DFT results

With PBEsol on HSE06 geometries, we obtain for interstitial copper neighboring lanthanum on the aluminum site in α-aluminum oxide (charge +3, spin 1, about C1 symmetry, nucleus: O with 1 Cu at 1.87 Å, 3 Al at 1.89 to 2.11 Å and 1 La at 2.53 Å, 1.87 Å from the atom with the most spin) an a_iso(¹⁷O) of -13.8 MHz, an anisotropic part b of the ¹⁷O hyperfine interaction (A∥ = a_iso + 2b) of -16.8 MHz, a ¹⁷O NQCC of -3.74 MHz and a Voronoi spin population of the atom of 0.194 electrons.
With r2SCAN on HSE06 geometries, we obtain for Ta on Hf's site in HfO2 (Pca21) (charge -1, spin 1, about C1 symmetry, nucleus: O with 2 Hf at 2.08 Å and 1 Ta at 2.12 Å, 2.12 Å from the atom with the most spin) (remark: the electron may be partly the host's own; in a test radical the isotropic part was over 25% off the all-electron value) an a_iso(¹⁷O) of 0.23 MHz and an anisotropic part b of the ¹⁷O hyperfine interaction (A∥ = a_iso + 2b) of 0.92 MHz.
Calculations on nitrogen on the oxygen site neighboring hafnium on the zirconium site in baddeleyite (zirconium dioxide) (charge 0, spin 1/2, on the O site with 3 Zr at a mean 2.09 Å, about C1 symmetry, nucleus: O with 3 Zr at 2.04 to 2.17 Å, 2.79 Å from the atom with the most spin) with r2SCAN on HSE06 geometries (remark: this charge is never the stable one; in a test radical the isotropic part was over 25% off the all-electron value) yield an a_iso(¹⁷O) of -13.4 MHz and an anisotropic part b of the ¹⁷O hyperfine interaction (A∥ = a_iso + 2b) of -6.41 MHz.